- β-Mo2N: HSE06 calculated band gap 0.00 eV; vs observed: Mo2N (phase not stated): band gap = 0 eV (a metal, no gap)
- Th3PuTiN5 (Imm2, orthorhombic): r²SCAN calculated band gap 0.00 eV
- Hf4V2O13 (C2/c): r²SCAN calculated band gap 2.55 eV
- Ti4Ta2O13 (C2/m, monoclinic): HSE06 calculated band gap 4.03 eV
- GeSi4H2I (C2/m, monoclinic), start: r²SCAN: GW (G₀W₀@r2SCAN) calculated band gap 2.25 eV
- Zn2TiON2 (Cmc21): HSE06 calculated band gap 2.46 eV
- Bi2O2Te (I4/mmm, tetragonal): r2SCAN+D4 (remark: without spin-orbit coupling) calculated band gap 0.16 eV
- Ca8PbCu7F32 (P1, triclinic): r2SCAN+U calculated band gap 2.79 eV
- CaSc2O (P4/nmm, tetragonal): r²SCAN calculated band gap 0.00 eV
- NbMoTe3I (Pmmn): HSE06 calculated band gap 1.11 eV
- Sc8N7 (Fm-3m): r²SCAN calculated band gap 0.00 eV
- CaY15NiIn15O48 (P1, triclinic): HSE06 calculated band gap 2.75 eV